Computed values

Q: What does GGA-PBEsol give for Cs2S4ScY (P-3m1) (remark: without LO-TO splitting)?
A: The maximum zone-center phonon frequency (no LO-TO splitting) is 330 cm^-1.

Q: What does N12 give for NaBaSeF (P4/nmm)?
A: The single-crystal elastic constant C33 is 51.53 GPa, the single-crystal elastic constant C44 is 21.80 GPa, the Voigt-Reuss-Hill Poisson ratio ν_VRH is 0.277, the longitudinal wave velocity of the polycrystalline aggregate is 3.775 km/s, the shear sound speed (polycrystalline) is 2.097 km/s and the Θ_D (elastic) is 241.5 K.

Task: estimate the r2SCAN meta-GGA result for Ca4MgO5 (I4/m) (remark: without LO-TO splitting).
Answer: maximum zone-center phonon frequency (no LO-TO splitting) 458 cm^-1

Q: What does r2SCAN meta-GGA give for Co2Ir3Ti3 (P-62m)?
A: The length of lattice vector a is 6.590 angstrom, the c-axis lattice parameter is 2.907 angstrom, the ρ is 12.73 g/cm^3, the average nearest-neighbor distance is 2.507 angstrom, the smallest first-neighbour distance of iridium is 2.572 angstrom and the maximum first-shell bond length around iridium is 2.907 angstrom.

Task: estimate the DFT-LDA result for As2Ba2Cd2O (I4/mmm).
Answer: calculated bandgap energy 0.00 eV

Task: estimate the r2SCAN+D3(BJ) result for Ag2MgS4Sn (I-4).
Answer: electron band mass 0.20 mₑ

Q: What does MS2 give for nickel monogermanide (P4/nmm) (-1.5% equibiaxial strain in (110))?
A: The density of states N(E) averaged over approximately E_F ± 0.2 eV is 0.293 states/eV per atom and the average electron speed at the Fermi level is 5.981 10⁵ m/s.

Q: What does GW (G₀W₀@HSE06) give for Ga6Se5S (P3m1)?
A: The calculated bandgap energy is 2.36 eV.